{"formula": "BiFeAl2O6", "sg": "#146", "case": "V_Al[0] (site 2 of 2), 40-atom supercell, elemental reference states", "xc": "optB88-vdW", "remark": "not the ground state; doubtful: it includes the strain energy of another functional's geometry", "formation energy [eV]": 8.66}
{"formula": "Mg2Ga10B3N3P12", "sg": "#8", "case": "far configuration", "xc": "PET-OMat-S (machine-learned potential)", "remark": "doubtful: the cells may differ in a second way, such as a distortion that only some of them made, so their differences needn't come from the stated change", "interaction energy of the pair (negative for attraction) [eV]": 1.743}
{"formula": "L12 Pt3In", "case": "Y_In, 25% Y doping", "xc": "WC", "density of states within about 0.4 eV of the Fermi level [states/eV per atom]": 0.670}
{"formula": "Mn2ZnC(11-20) surface", "sg": "#166", "case": "film thickness 5.6 Å", "xc": "PBEsol", "density of states within about 0.2 eV of the Fermi level [states/eV per atom]": 0.559, "spin polarisation near the Fermi level [%]": -27.32, "largest spin moment on one atom [μB]": 2.398}
{"formula": "Ru5Al6", "sg": "#12", "xc": "r2SCAN", "lattice constant a [Å]": 7.317, "lattice constant b [Å]": 12.48, "lattice constant c [Å]": 4.179}
{"formula": "cristobalite-type PNO", "sg": "#24", "case": "As_P, 1-in-12 replacement", "xc": "PBE0", "remark": "doubtful: the cell isn't fully relaxed", "calculated widest gap near the Fermi level [eV]": 6.717, "calculated gap between filled and empty levels [eV]": 6.717}
{"formula": "IrCo4", "sg": "I4/mmm", "case": "(101) surface, 7.6 Å film", "xc": "PBEsol+DMFT", "largest lasting moment of a d shell in the paramagnet [μB]": 1.369, "largest instantaneous moment of a d shell [μB]": 1.805, "mass enhancement of the quasiparticles": 2.623}
{"formula": "SrAs(100) surface", "sg": "#71", "case": "film thickness 11.4 Å", "xc": "HISS", "ionization potential [eV]": 3.27}
{"formula": "Co5Pt6Ni(001) surface", "sg": "#71", "case": "film thickness 16.9 Å", "xc": "PBEsol", "work function [eV]": 5.30}
{"formula": "HfTa5Mo4(101) surface", "sg": "#123", "case": "film thickness 9.5 Å", "xc": "PBEsol", "density of states within about 0.2 eV of the Fermi level [states/eV per atom]": 1.060}
{"formula": "Ba3Pt7Sn2", "sg": "#12", "case": "V_Sn[0], supercell size: 36 atoms", "xc": "PBEsol", "density of states within about 0.4 eV of the Fermi level [states/eV per atom]": 0.447}
{"formula": "Hf2Ta5NbC8", "sg": "#160", "xc": "PET-MAD-S 1.6 (machine-learned potential)", "formation energy [eV/atom]": -0.84}
{"formula": "ullmannite-type IrSbSe", "xc": "r2SCAN", "calculated band gap [eV]": 1.46}
{"formula": "TaSe4", "sg": "#15", "case": "Ar_i[0], 30-site supercell, μ_Se at the Se-rich limit", "xc": "r2SCAN", "formation energy [eV]": 1.98}
{"formula": "LaPtSn2", "sg": "P21/m", "case": "Zr substituting for La (15-fold site), 1 in 8", "xc": "AM05", "remark": "doubtful: it includes the strain energy of another functional's geometry", "substitution energy [eV]": 1.57}
{"formula": "Ga4Al4P7As", "sg": "#160", "case": "Al_Ga[0] (site 3 of 4), 48-atom supercell, elemental reference states", "xc": "HSE06", "remark": "doubtful: it includes the strain energy of another functional's geometry", "formation energy [eV]": -0.43}
{"formula": "SrRuIrSi2(100) surface", "sg": "#119", "case": "film thickness 6.2 Å", "xc": "HSE06", "work function [eV]": 3.92}
{"formula": "ScZrN2(11-20) surface", "sg": "#166", "case": "film thickness 9.6 Å", "xc": "HSE06", "remark": "doubtful", "density of states within about 0.2 eV of the Fermi level [states/eV per atom]": 0.287}
{"formula": "fluorite-type PtSn2", "case": "Zn_Pt, 1-in-8 replacement", "xc": "MACE-MPA-0 (machine-learned potential)", "substitution energy [eV]": 1.67}
{"formula": "Ru2Al3(101) surface", "sg": "#139", "case": "film thickness 12.0 Å", "xc": "BLYP", "work function [eV]": 3.40}
{"formula": "Ir10CoAu", "sg": "#12", "xc": "r2SCAN", "formation energy [eV/atom]": 0.18}
{"formula": "InGa2AlP4", "sg": "P3m1", "case": "(11-20) surface, 7.8 Å film", "xc": "BLYP+D3(BJ)", "remark": "doubtful: it includes the strain energy of another functional's geometry", "surface energy [J/m2]": 1.01}
{"formula": "Sb4O5Cl2", "sg": "#14", "case": "Te_Cl, 1-in-8 replacement", "xc": "optB86b-vdW", "remark": "doubtful: it includes the strain energy of another functional's geometry", "substitution energy [eV]": 2.96}
{"formula": "CaY2Cu6", "sg": "P6/mmm", "case": "(10-10) surface, 18.8 Å film", "xc": "r2SCAN+SOC", "work function [eV]": 3.61}
{"formula": "rutile GeO2(100) surface", "case": "film thickness 11.1 Å", "xc": "rSCAN", "remark": "doubtful: it includes the strain energy of another functional's geometry", "surface energy [J/m2]": 1.24}
{"formula": "YCu3Al2", "sg": "#191", "case": "V_Al[0], supercell size: 54 atoms", "xc": "PBEsol", "density of states within about 0.4 eV of the Fermi level [states/eV per atom]": 0.475}
{"formula": "In3Te(110) surface", "sg": "#123", "case": "film thickness 13.9 Å", "xc": "HSE03", "density of states within about 0.2 eV of the Fermi level [states/eV per atom]": 0.328}
{"formula": "NbAu4(100) surface", "sg": "#87", "case": "film thickness 9.6 Å", "xc": "HSE06", "calculated band gap [eV]": 0.00}
{"formula": "Na4UO5(001) surface", "sg": "#87", "case": "film thickness 9.2 Å", "xc": "HSE06", "ionization potential [eV]": 4.97}
{"formula": "ScGa2AlN4", "sg": "Cmmm", "case": "neutral Sc vacancy, 32-atom cell, from the pure elements", "xc": "r2SCAN+D3(BJ)-ATM", "formation energy [eV]": 9.19}
{"formula": "TiTe4", "sg": "#124", "xc": "PET-OMat-S (machine-learned potential)", "volume [Å³/atom]": 29.5}
{"formula": "W2CrSe4Te2", "sg": "#156", "case": "N_Se (site 1 of 4), 1-in-16 replacement", "xc": "r2SCAN+rVV10", "lattice constant a [Å]": 3.359, "lattice constant c [Å]": 20.92, "mean distance from the doped site to its 3 nearest neighbours [Å]": 2.006}